tantalum zirconium sulfide (TaZrS4) (P2/m)
functional: rev-vdW-DF2
remark: doubtful: it includes the strain energy of another functional's geometry
formation energy: -1.44 eV atom⁻¹

ordered Hf0.4Ti0.6O2 (C2/m)
functional: PBEsol
formation energy: -3.17 eV atom⁻¹

ordered MgSe0.5Te0.5 (R3m)
functional: MACE-MPA-0 (machine-learned potential)
formation energy: -1.06 eV atom⁻¹

PtNiGe (I-4m2)
functional: PBE
formation energy: -0.29 eV atom⁻¹